the reaction NO* → N* + O* on Si-terminated PtSi(011) (axes b < a < c) by harmonic transition-state theory on RPBE//rev-vdW-DF2 => log10(k<sub>f</sub>/s⁻¹) at 200 °C 8.3, log10(k<sub>f</sub>/s⁻¹) at 300 °C 9.1, log10(k<sub>f</sub>/s⁻¹) at 400 °C 9.8